Calculated properties

Calculations on trigonal MgCu<sub>8</sub>In<sub>3</sub> (P3m1) with HISS yield a density of states within about 0.4 eV of the Fermi energy of 0.187 states/eV per atom.